Simulation summary

An O atom (neighbours Zn at 2.00 Å (which has 5 O), Zn at 2.03 Å (4 O), In at 2.07 Å (4 O), In at 2.30 Å (4 O); 3.05 Å from the defect) at an O vacancy holding one H (charge 0; as H on metal; the missing O was bonded to 2 In and 1 Ga; nearest metals Ga at 1.7 Å, In at 2.3 Å, In at 3.3 Å, Ga at 3.5 Å and Zn at 3.7 Å) in amorphous InGaZnO₄ generated with a cooling rate of 270 K/ps was studied in r²SCAN (remark: a learned potential made the glass; this form is never the stable one in HSE06), where its local s spin magnetization inside the PAW sphere equals 0.006 electrons and its p spin population ρ_p inside the atom's PAW sphere equals 0.066 electrons.